DFT results

formula	case	theory	remark	isotropic ⁷³Ge hyperfine constant [MHz]	⁷³Ge dipolar hyperfine constant T (A∥ = a_iso + 2T) [MHz]
tetragonal GeO2	mercury-on-germanium substitution (HgGe), charge -1, spin 1/2, about D2h symmetry, nucleus: Ge with 6 O at 1.85 to 1.90 Å, 3.45 Å from the atom with the most spin, mean of 4 alike	r2SCAN on HSE06 geometries	the isotropic part lacks core polarization	1.22	-0.14